{"formula": "baddeleyite (ZrO2)", "case": "hydrogen–hydrogen complex (H_i–H_i), charge +1, spin 1/2, about C1 symmetry, nucleus: Zr with 7 O at 2.13 to 2.25 Å and 1 H at 2.39 Å, with the most spin", "xc": "DD-PBE0 on HSE06 geometries", "remark": "not checked against measurements; this charge is never the stable one", "quadrupole coupling eQVzz/h of ⁹¹Zr [MHz]": -14.5}
{"formula": "monoclinic HfZrO4", "sg": "Pc", "case": "interstitial oxygen (O_i), polar orthorhombic phase, Hf and Zr in alternate (001) planes, charge -1, spin 1/2, about C1 symmetry, nucleus: Zr with 8 O at 2.07 to 2.51 Å, 2.11 Å from the atom with the most spin", "xc": "r2SCAN on HSE06 geometries", "remark": "this charge is never the stable one", "quadrupole coupling eQVzz/h of ⁹¹Zr [MHz]": -42.0, "net spin on the atom (in its Voronoi cell) [electrons]": -0.013}